Compound	Symmetry	System	Functional	Calculated smallest direct gap [eV]
ordered Ge1.5Si1.5N4	Pm, monoclinic	+2% (100) biaxial strain	DFT (PBE)	2.837
ordered Mg0.5Hg0.5S	P-4m2, tetragonal	-1.2% (001) biaxial strain	HSE06@PBE	2.124